Computed values

r2SCAN meta-GGA run on Sr2PbZrO6 (Fm-3m, No. 225), at 7.5 GPa (remark: without LO-TO splitting) finished: highest optical phonon frequency at Γ = 868 1/cm